DFT results

HSE06 on r²SCAN+rVV10 geometries gives an isolated slab with 6 metal-atom layers built from bulk ferroelectric Pca21 HfO₂ in the (001) orientation (polar axis c, with 2 × (O added as a peroxide) on each face per 26 Å² cell, faces named by its polarization as cut) (remark: not checked against measurements; the film left that phase as it relaxed, and what it became depends on the search) a surface excess energy per unit area relative to the parent crystal and gaseous O₂ at 0 K, averaged over both sides of 1.979 J m⁻², an excess energy over the bulk monoclinic (P21/c) polymorph and free O₂ molecules at 0 K of 611.7 meV per cation and a vacuum level step across the film (positive-polarization side minus negative-polarization side) of 0.00 eV.